DFT-LDA run on Na2TiTeO6 (Fm-3m) (remark: doubtful: it includes the strain energy of another functional's geometry) finished: enthalpy of formation = -2.16 eV atom⁻¹
r2SCAN+D3(BJ) run on AgCaSCl (R-3m, #166) finished: enthalpy of formation = -1.73 eV atom⁻¹
PBEsol+DMFT run on intermetallic Ta3Pd (Pm-3n, #223) finished: largest long-lived d-shell local moment in the paramagnetic state = 0.010 Bohr magnetons, largest instantaneous d-shell magnetic moment = 0.893 Bohr magnetons, ratio of the quasiparticle effective mass to the band mass = 1.007
DFT (PBEsol) run on Ti2TaVGe2 (titanium tantalum vanadium germanide) (P-4m2, #115) finished: enthalpy of formation = -0.57 eV atom⁻¹